Simulation summary

formula & space group & case & functional & remark & result \\
\hline
heterogenite (HCoO2) & R-3m & (10-10) slab, 4.1 Å film & r²SCAN & - & z_max − z_min of the slab's atomic positions 3.535 angstrom; minimum nearest-neighbour distance 0.974 angstrom \\
Rb2HOCl & P21/m & (010) surface, 8.8 Å film & HSE & - & z_max − z_min of the slab's atomic positions 8.702 angstrom; minimum nearest-neighbour distance 0.963 angstrom \\
rhombohedral Ca2NH & R-3m & (11-20) slab, 7.1 Å film & HSE & - & z_max − z_min of the slab's atomic positions 5.117 angstrom; minimum nearest-neighbour distance 2.260 angstrom \\
monoclinic mercury nitride HgN2 & C2/m & (010) slab, 8.7 Å film & GGA-PBEsol & doubtful & z_max − z_min of the slab's atomic positions 9.083 angstrom \\
monoclinic barium silver nitride Ba4Ag2N & P2_1/m & (010) slab, 7.7 Å film & r²SCAN & doubtful: the cells may differ in a second way, such as a distortion that only some of them made, so their differences needn't come from the stated change & z_max − z_min of the slab's atomic positions 6.485 angstrom \\
tetragonal RbK2H2F & I4/mmm & (110) slab, 8.4 Å film & HSE & - & z_max − z_min of the slab's atomic positions 5.714 angstrom; minimum nearest-neighbour distance 2.771 angstrom \\
SrHOI & Pnma & (110) surface, 9.2 Å film & HSE & - & z_max − z_min of the slab's atomic positions 10.23 angstrom; minimum nearest-neighbour distance 0.957 angstrom \\
trigonal ytterbium aluminum germanide YbAl2Ge2 & P-3m1 & (0001) slab, 13.5 Å film & r²SCAN & doubtful & z_max − z_min of the slab's atomic positions 11.56 angstrom \\
L12 YbIn3 & - & (111) slab, 7.9 Å film & r²SCAN & doubtful & z_max − z_min of the slab's atomic positions 5.486 angstrom \\
trigonal barium aluminum tin hydride BaAlSnH & P3m1 & (11-20) slab, 6.9 Å film & HSE & - & z_max − z_min of the slab's atomic positions 6.587 angstrom; minimum nearest-neighbour distance 1.653 angstrom \\
tetragonal ordered Cs0.5Rb0.5HCl2 & I422 & (100) slab, 7.2 Å film & HSE & - & z_max − z_min of the slab's atomic positions 5.993 angstrom; minimum nearest-neighbour distance 1.365 angstrom \\
K2NaCrH6 & Fm-3m & (110) surface, 5.7 Å film & r²SCAN & - & z_max − z_min of the slab's atomic positions 4.817 angstrom; minimum nearest-neighbour distance 1.696 angstrom \\
Cs2PdH2 & Pnnm & (001) surface, 16.3 Å film & HSE & - & z_max − z_min of the slab's atomic positions 13.84 angstrom; minimum nearest-neighbour distance 1.683 angstrom \\
trigonal SrAlSiH & P3m1 & (11-20) slab, 4.2 Å film & HSE & - & z_max − z_min of the slab's atomic positions 4.467 angstrom; minimum nearest-neighbour distance 1.672 angstrom \\
monoclinic NdH2O2Cl & P2_1/m & (010) slab, 3.8 Å film & GGA-PBEsol & - & z_max − z_min of the slab's atomic positions 4.410 angstrom; minimum nearest-neighbour distance 0.971 angstrom \\
orthorhombic RbHS & Cmcm & (100) slab, 9.8 Å film & HSE & - & z_max − z_min of the slab's atomic positions 9.310 angstrom; minimum nearest-neighbour distance 1.337 angstrom \\